Computed values

BN [F-43m], Ce on B's site; hybrid DFT (HSE06); nearest-neighbour Ce–N distance, charge state +1 1.97 Å; off-center displacement of Ce (charge state +1) 0.02 Å; nearest-neighbour Ce–N distance, charge state 0 2.01 Å; off-center displacement of Ce (charge state 0) 0.02 Å